First-principles data

BaLaFe3O7 in Cmm2
functional: r2SCAN+U
gain of the lowest order found, collinear or not, over the try's own: 12.1 meV per magnetic atom
gain of a non-collinear order with the crystal held: 10.4 meV per magnetic atom
angle between the nearest spins that lie on no one line: 127 °
gain of a non-collinear order over the lowest collinear one: 9.6 meV per magnetic atom
gain of a non-coplanar order over the lowest flat or collinear one: 0.0 meV per magnetic atom
lead of the lowest order, collinear or not, over parallel spins: 186 meV per magnetic atom

cubic Co₃CdS₄ in P4̄3m
functional: r2SCAN
gain of the lowest order found, collinear or not, over the try's own: 6.6 meV per magnetic atom
gain of a non-collinear order with the crystal held: 5.2 meV per magnetic atom
angle between the nearest spins that lie on no one line: 135 °
gain of a non-collinear order over the lowest collinear one: 4.9 meV per magnetic atom
gain of a non-coplanar order over the lowest flat or collinear one: 0.0 meV per magnetic atom
lead of the lowest order, collinear or not, over parallel spins: 140 meV per magnetic atom

trigonal RhSc₃FeAg₃O₉ in P3m1
functional: r2SCAN+U
gain of the lowest order found, collinear or not, over the try's own: 21.0 meV per magnetic atom
gain of a non-collinear order over the lowest collinear one: 21.0 meV per magnetic atom